Computed values

TASK run on vacant O site near the boundary between non-crystalline SiO2 and non-crystalline InGaZnO4 (model 2), 4.2 Å from interface 1 in a-InGaZnO4, coordinated by 3 Ga (remark: one site in one model; the glass itself may hold the carrier; includes a wider rearrangement of the stack; not converged with the cell's size; a lower structure may be missing; the same calculation in HSE06 missed its lab check) finished: transition level above valence band of amorphous InGaZnO4 (+2/0) = 1.86 eV